PtSi2 [Pnnm] / r2SCAN meta-GGA / imaginary part of the interband dielectric function at 0.5 eV: 27 / imaginary part of the interband dielectric function at 0.75 eV: 23 / imaginary part of the interband dielectric function at 1 eV: 17 / imaginary part of the interband dielectric function at 1.25 eV: 11 / imaginary part of the interband dielectric function at 1.5 eV: 6.8 / imaginary part of the interband dielectric function at 2 eV: 7.1
MoCoGa [I4mm] / r2SCAN meta-GGA / imaginary part of the interband dielectric function at 0.5 eV: 32 / imaginary part of the interband dielectric function at 0.75 eV: 26 / imaginary part of the interband dielectric function at 1 eV: 27 / imaginary part of the interband dielectric function at 1.25 eV: 29 / imaginary part of the interband dielectric function at 1.5 eV: 38 / imaginary part of the interband dielectric function at 2 eV: 30
manganese iron silicide (MnFeSi) [#189] / r2SCAN meta-GGA / imaginary part of the interband dielectric function at 0.5 eV: 31 / imaginary part of the interband dielectric function at 0.75 eV: 25 / imaginary part of the interband dielectric function at 1 eV: 20 / imaginary part of the interband dielectric function at 1.25 eV: 24 / imaginary part of the interband dielectric function at 1.5 eV: 31 / imaginary part of the interband dielectric function at 2 eV: 26
RhGeSe4 [#12] / r²SCAN+rVV10 / imaginary part of the interband dielectric function at 0.5 eV: 31 / imaginary part of the interband dielectric function at 0.75 eV: 17 / imaginary part of the interband dielectric function at 1 eV: 11 / imaginary part of the interband dielectric function at 1.25 eV: 12 / imaginary part of the interband dielectric function at 1.5 eV: 13 / imaginary part of the interband dielectric function at 2 eV: 18
intermetallic Sr2Au6ZnSn [#12] / r2SCAN meta-GGA / imaginary part of the interband dielectric function at 3 eV: 5.4 / imaginary part of the interband dielectric function at 5 eV: 4.5
europium protactinium phosphide (EuPaP2) [#166] / r2SCAN meta-GGA / imaginary part of the interband dielectric function at 3 eV: 9.9 / imaginary part of the interband dielectric function at 5 eV: 6.3
intermetallic PtIn4 [#139] / r2SCAN meta-GGA / imaginary part of the interband dielectric function at 0.5 eV: 60 / imaginary part of the interband dielectric function at 0.75 eV: 40 / imaginary part of the interband dielectric function at 1 eV: 23 / imaginary part of the interband dielectric function at 1.25 eV: 21 / imaginary part of the interband dielectric function at 1.5 eV: 25 / imaginary part of the interband dielectric function at 2 eV: 21
intermetallic Sr2PdAg3Zn4 [#115] / r2SCAN meta-GGA / imaginary part of the interband dielectric function at 0.5 eV: 103 / imaginary part of the interband dielectric function at 0.75 eV: 52 / imaginary part of the interband dielectric function at 1 eV: 34 / imaginary part of the interband dielectric function at 1.25 eV: 25 / imaginary part of the interband dielectric function at 1.5 eV: 19 / imaginary part of the interband dielectric function at 2 eV: 8.5